| formula | space group | case | method | remark | result |
|---|---|---|---|---|---|
| isolated neutral Ag–Ba diatomic system | - | lowest electronic state found, relative to the separate atoms | scalar-relativistic r2SCAN | not checked against measurements | potential energy of interaction with the atoms 0.35 Å apart 9487.4 eV; potential energy of interaction with the atoms 0.4 Å apart 6612.8 eV; potential energy of interaction with the atoms 0.45 Å apart 4776.5 eV; potential energy of interaction with the atoms 0.5 Å apart 3524.9 eV; potential energy of interaction with the atoms 0.6 Å apart 1973.9 eV; potential energy of interaction with the atoms 0.7 Å apart 1151.2 eV |
| isolated neutral C–Ru diatomic system | - | lowest electronic state found, relative to the separate atoms | scalar-relativistic Hartree-Fock | not checked against measurements | potential energy of interaction with the atoms 0.45 Å apart 741.4 eV; potential energy of interaction with the atoms 0.5 Å apart 550.0 eV; potential energy of interaction with the atoms 0.6 Å apart 314.5 eV; potential energy of interaction with the atoms 0.7 Å apart 179.7 eV; potential energy of interaction with the atoms 0.8 Å apart 100.6 eV; potential energy of interaction with the atoms 0.9 Å apart 54.82 eV |
| InGaZnO4 in the amorphous phase | - | Zn atom (with a share of the trapped electrons; neighbours O at 1.97, 2.04 and 2.05 Å; nearest metal Ga at 2.50 Å; 4.31 Å from the defect) at interstitial H (charge -1; as a hydroxyl; nearest metals Ga at 2.2 Å, Zn at 2.3 Å, Ga at 2.7 Å, Ga at 2.7 Å and In at 3.0 Å) | LAK ΔSCF on r2SCAN geometries | not checked against measurements; a learned potential made the glass; metals trap two of the electrons, and in HSE06 such forms are almost never as stable as charge +1; without the cell's charged background, about 0.2 eV higher per unit of positive charge | Zn 2p core-level shift (CLS) from the mean Zn binding energy in the pristine film 0.09 eV |
| one adsorbed Cu atom on an Ru(0001) substrate | - | unreacted with the surface | r2SCAN+rVV10 | this method missed its lab check; the program warned about an electronic state | energy released on adsorbing a free atom from vacuum (positive if exothermic) 3.64 eV |
| tetragonal (P42/nmc) HfO2:Fe with Fe at a cation-site fraction of 6.25% and compensating V_O at an O-site fraction of 1.56% | - | stress-free, one quasi-random Hf30Fe2O63 cell | LDA | not checked against measurements; the tetragonal cell is distorted, and is tetragonal only on average | average high-frequency dielectric constant ε∞ 5.31 |
| gaseous InF3(PMe3)⁻ | - | doublet, anion of: trifluoro(trimethylphosphine)indium | ωB97X-D3(BJ) | - | E_ZPE 3.224 eV |
| magnesium oxide(100) slab | Fm-3m | 16.8 Å slab, relaxed in the 1×1 cell, cut between atomic planes 2.10 Å apart, with Mg and O outermost on both sides, for the Mg atom 0.05 Å below the outermost atom | r²SCAN | - | out-of-plane displacement Δz from the bulk site (positive outward) -0.02 Å; lateral displacement relative to the bulk-terminated position 0.00 Å; QTAIM atomic charge 1.68 e; shortest magnesium-oxygen distance 2.08 Å |
| monoclinic P21/c HfO2 with 3.12% cation-site Ba doping and 1.56% of O sites vacant for charge compensation | - | stress-free, one quasi-random Hf31BaO63 cell | LDA | not checked against measurements | pseudocubic lattice parameter, shortest axis 5.049 Å; pseudocubic lattice parameter bpc, with apc ≤ bpc ≤ cpc 5.168 Å; longest cell edge in the pseudocubic setting 5.220 Å |